First-principles data

A sheet of GeSb2SeTe3 was studied in DFT-PBE (remark: doubtful), where its EA equals 4.22 eV.
Ga2Ge2Te5 in P-3m1 was studied in DFT (LDA), where its formation energy equals -0.13 eV per atom.
The (11-20) surface of Sc3AlN4 in R-3m (7.8 Å film) was studied in DFT (LDA), where its EA equals 3.56 eV.
Sb at the Ge position (next to 1 Se and 5 Te) in Ge2Se3Sn4Te3 in Pm (1 of 4 replaced) was studied in r2SCAN+rVV10, where its substitution energy equals 0.63 eV.
A neutral Mn-on-Te antisite in Bi2MnSe2Te2 in R-3m (28-atom supercell, referenced to the pure elements) was studied in PBE+D3(BJ), where its defect formation enthalpy ΔH_f equals 2.11 eV.
The (1 1 0) facet of FeNi2Pt in Pmmm (d_slab = 6.3 Å) was studied in DFT-PBEsol, where its ⟨d_NN⟩ equals 2.489 Å, its geometric slab thickness excluding atomic radii equals 4.256 Å and its shortest interatomic distance equals 2.455 Å.
Within DFT-PBEsol, the (100) surface of WPt3 in I4/mmm (7.8 Å film) is found to have an E_vac − E_F of 5.53 eV.
Within PET-OMAD-S (machine-learned potential), the (0 0 1) facet of PdPtZn2 in Cmcm (d_slab = 8.1 Å) is found to have a specific surface energy of 1.55 J/m2.
An atomically thin sheet of S4TaW in Cm (2-layer-thick film) was studied in PBE+D3(BJ), where its ⟨d_NN⟩ equals 2.425 Å, its separation of the outermost nuclei along the surface normal equals 9.100 Å and its mean interlayer spacing ⟨d⟩ equals 5.940 Å.
Within DFT-r2SCAN, the (11-20) facet of Al2O3 in R3m (d_slab = 7.5 Å) is found to have an ionisation energy of 6.95 eV.
Within DFT (LDA), a neutral Al-on-In antisite (site 3 of 4) in In4AlAsP4 in Cm (30-atom cell, from the pure elements) (remark: doubtful: it includes the strain energy of another functional's geometry) is found to have a defect formation enthalpy ΔH_f of -0.50 eV.
A thin (001)-oriented layer of MgO (thickness ≈ 8 Å) was studied in r2SCAN+rVV10, where its calculated electronic band gap equals 4.18 eV.